formula, system, theory, remark, site-averaged absolute value of C_Q for ⁷¹Ga (all Ga sites) [MHz], mean gallium-71 quadrupolar coupling magnitude C_Q for the 5 atoms with 4 oxygen nearest neighbours [MHz]
amorphous In-Ga-Zn oxide (In:Ga:Zn = 10:1:1), "6 Ga atoms, defect-free, quenched sample 5", r2SCAN with semicore states, such values missed their lab check; a learned potential made the glass, 17.6, 17.3